orthorhombic ordered Sb2S1.5Se1.5 (Pmc2_1), sheet, 1 layer by GLLB-SC -> orientationally averaged effective hole mass (harmonic average) 0.361 m_e
Nb15Rh (Pm-3m), Sc substituting for Nb (site 4 of 4), 1 in 30 by PBEsol -> substitution energy E_sub 0.60 eV
Sc2SnN (R-3m), (11-20) surface, 8.2 Å film by r2SCAN+D3(BJ) -> workfunction 3.31 eV
monoclinic Ta2TiMgO8 (C2), Nb on the Ti site, 1 in 4 by r2SCAN+D3(BJ) (remark: doubtful: it includes the strain energy of another functional's geometry) -> substitution energy E_sub 2.23 eV
tetragonal Sc3Y4 (I4/mmm) by PET-OMAD-S (machine-learned potential) (remark: without LO-TO splitting) -> ω_max(Γ) 176 1/cm
Hf2CrB6 (P6/mmm), (10-10) surface, 9.2 Å film by PBEsol -> mean nearest-neighbor separation 1.941 angstrom, extent of the slab's atomic coordinates along the surface normal 7.773 angstrom, separation of the closest pair of atoms 1.640 angstrom
trigonal Al2GdSi2(11-20) slab (P-3m1), 6.3 Å film by r2SCAN+SOC -> workfunction 4.01 eV
CuMnGaSeS2 (P1) by r2SCAN (remark: not the ground state; doubtful: it includes the strain energy of another functional's geometry) -> ΔH_mix relative to CuMnGaS3 (Cm) and CuMnGaSe3 (Cm) 0.815 meV/atom
cubic Hf3N4 (I-43d), Zn on the Hf site, 8.33% Zn by r2SCAN -> a 6.702 angstrom, doped-site bond distance d_avg, averaged over the 8 nearest neighbours 2.381 angstrom, lattice volume change on a per-atom basis -0.268 %
La3RhIn3Si2 (P31m), Sn substituting for In, 1 in 9 by r2SCAN -> a 7.474 angstrom, cell length c 4.498 angstrom, doped-site bond distance d_avg, averaged over the 12 nearest neighbours 3.215 angstrom, lattice volume change on a per-atom basis -0.040 %
AgCd2GaSe4 (Cm), (010) surface, 8.4 Å film by SevenNet-0 (machine-learned potential) -> surface formation energy 0.18 J/m^2
hexagonal Al4MgSr(10-10) slab (P6/mmm), 4.0 Å film by PBEsol -> surface formation energy 1.08 J/m^2
tetragonal GeP(110) slab (I4mm), 12.5 Å film by r2SCAN+D3(BJ) -> electronic DOS in a window of about ±0.2 eV centered on the Fermi energy 0.327 states/eV per atom
orthorhombic Al2CuPtRu2(100) slab (Cmmm), 8.3 Å film by MACE-MPA-0 (machine-learned potential) -> surface formation energy 2.15 J/m^2
tetragonal NiWTi2(110) slab (P4/mmm), 10.9 Å film by LDA (remark: doubtful: it includes the strain energy of another functional's geometry) -> surface formation energy 2.57 J/m^2
monoclinic Sr2ZnNBi(010) slab (P2_1/m), 6.3 Å film by vdW-DF-cx -> calculated smallest valence-to-conduction band gap at the same k-point 0.800 eV
In3Ga2As3Sb2 (Imm2), (100) surface, 4.3 Å film by HSE06 -> E_vac − E_CBM 3.78 eV
orthorhombic Al8Rh2Fe(001) slab (Immm), 16.0 Å film by PBEsol (remark: not the ground state) -> electronic DOS in a window of about ±0.2 eV centered on the Fermi energy 0.287 states/eV per atom, spin polarization near EF 11.02 %, highest spin magnetic moment among all atomic sites 0.837 μ_B
Cu2Al3 (P-3m1), Hf substituting for Al (11-fold site), 1 in 27 by PBEsol (remark: doubtful) -> substitution energy E_sub 0.50 eV
rhombohedral GaSc2Y2N5 (R3m), Zr on the Sc site (site 2 of 2), 1 in 6 by r2SCAN -> substitution energy E_sub -0.13 eV
elpasolite-type FeLiK2F6, Cl on the F site, 1 in 24 by HSE06 -> doped-site bond distance d_avg, averaged over the 2 nearest neighbours 2.398 angstrom, lattice volume change on a per-atom basis 5.571 %
SrSc2TiO6 (Pmn21) by HSEsol -> calculated widest gap in the density of states around EF 4.888 eV, calculated occupied-unoccupied gap 4.888 eV
tetragonal PdCs2H4(100) slab (P4_2/mnm), 6.1 Å film by WC -> surface formation energy 0.18 J/m^2
MnPtSe4 (C2/m), V substituting for Mn, 1 in 6 by HSE12 (remark: not the ground state; doubtful: the moment doesn't fit the electron count, so bands are partly filled on this k-mesh) -> calculated occupied-unoccupied gap 0.000 eV, total spin moment per cell 16.75 μ_B, highest spin magnetic moment among all atomic sites 3.907 μ_B
orthorhombic CoZrGe (Cmc2_1) by PET-OMat-S (machine-learned potential) -> V/N 16.0 Å^3/atom
rhombohedral AlPt3Sc2 (R-3m), Hf on the Sc site, 25% Hf by HSE06 -> electronic DOS in a window of about ±0.4 eV centered on the Fermi energy 0.385 states/eV per atom
tetragonal Ni2SmGe2 (I4/mmm) by PBEsol -> net spin moment 1.16 μB/atom
hexagonal ZrO(10-11) slab, 5.2 Å film by LDA -> electronic DOS in a window of about ±0.2 eV centered on the Fermi energy 0.629 states/eV per atom
orthorhombic TaTlFr2O4 (Imm2), neutral Tl vacancy, 32-atom cell by r2SCAN0 (remark: doubtful) -> calculated widest gap in the density of states around EF 2.544 eV
monoclinic AlAcS3 (C2/m), Cl on the S site (next to 2 Al), 1 in 18 by r2SCAN+rVV10 -> substitution energy E_sub 1.27 eV
RbGeF2Cl (P21/m), (010) surface, 15.0 Å film by SG4 (remark: doubtful: it includes the strain energy of another functional's geometry) -> surface formation energy 0.10 J/m^2
monoclinic ordered Na0.5Li0.5B6C (Pm) by GW (G0W0@r2SCAN) -> calculated band-gap energy 2.64 eV